At the r2SCAN+rVV10 level, a lanthanum nitride(12-32) slab (R3m, rhombohedral) shows a surface energy of 1.1 J/m2.
According to r2SCAN meta-GGA, MnNiZn (Cmcm, orthorhombic) has a density of 7.91 g/cm³, an energy above competing phases of 53 meV/atom, a cohesive energy of 3.30 eV/atom and a states at Fermi level of 0.33 per eV per atom.
According to r2SCAN meta-GGA, TaNiGa (F-43m) has a volume of 15 Å³/atom.
According to DD-RSH-CAM, scandium aluminate (P6_3/mmc, hexagonal) has a calculated excess of the least direct gap over the band gap by DD-RSH-CAM of 0.15 eV.